Computed values

With DFT-r2SCAN, we obtain for YScO2Te (space group #11) a Sc–O nearest-neighbor distance of 2.05 angstrom, an Y–O nearest-neighbor distance of 2.23 angstrom and a Sc–Te nearest-neighbor distance of 3.00 angstrom.
Calculations on LaAuZn (space group #187) with DFT-r2SCAN yield a compression modulus of 71 GPa.
Calculations on BaAg2In2 (space group #15) with DFT-r2SCAN yield a real permittivity ε′ at 633 nm of -8.5 and an imaginary part of the dielectric constant at a wavelength of 633 nm of 14.
With DFT-r2SCAN, we obtain for MgInGa2 (space group #123) (remark: metallic, and in good metals electrons carry most of the heat) a bulk-to-shear modulus ratio of 3.93, a longitudinal sound velocity vL of 3.52 km/s, a transverse speed of sound of 1.53 km/s, an average sound velocity of 1.73 km/s, a θD of 190 K and a minimum phonon thermal conductivity of 0.50 W/m·K.